Simulation summary

Q: What does PET-MAD-S 1.6+D3(BJ) (machine-learned potential) give for Zn₂Mg₅O₇ in I4/mmm?
A: The C44 is 133.5 GPa, the polycrystalline Poisson's ratio ν (Hill average) is 0.216, the isotropic aggregate VP is 8.456 km/s, the transverse acoustic velocity vT in polycrystalline form is 5.088 km/s and the ΘD (elastic) is 797.3 K.

Task: estimate the revTPSS result for V₂CO in R3m.
Answer: density of electronic states g(E) within roughly 0.2 eV on either side of the Fermi level 0.709 states/eV per atom and ⟨vF⟩ 3.013 10⁵ m/s